DFT results

## silicon carbide (space group P6<sub>3</sub>mc), He occupying an interstitial site at a (4,1) stacking fault lying in the (0001) plane, 4H, Zhdanov sequence running toward the Si face, q = 0, with respect to the defect's lowest-energy site in the bulk
PBEsol on rescaled r2SCAN geometries (VASP) results
remark: not checked against measurements
site energy (0.9 Å from the fault's middle towards the cation face, beside 4 Si): 0.538 eV
site energy (3.7 Å from the fault's middle towards the cation face, beside 3 Si and 3 C): -0.009 eV